Cs2PdBr4Cl2 in #139 / r2SCAN+rVV10 / formation energy -1.30 eV/atom
UZrO4 in #123 / r2SCAN / formation energy -3.60 eV/atom
ErAlSi in #63 / r2SCAN / formation energy -0.67 eV/atom
LaTiOsO6 in Cmm2 / r2SCAN / formation energy -2.63 eV/atom
Y2Co3Al in #194 / r2SCAN / formation energy -0.22 eV/atom
LaTe3 in #63 / optB86b-vdW / formation energy -1.10 eV/atom
NaLiMg3Te4 in #215 / HSEsol / formation energy -1.03 eV/atom
γ′-TiNi3, ISPIN = 1 / r2SCAN / formation energy -0.45 eV/atom; vs experiment: TiNi3 (P63/mmc): formation enthalpy = -140.3 kJ/mol